With DFT (PBEsol), we obtain for Hf1 O4 W1 (Cmmm) (-2% [001] uniaxial strain) an electronic DOS in a window of about ±0.2 eV centered on the Fermi energy of 0.678 states/eV per atom.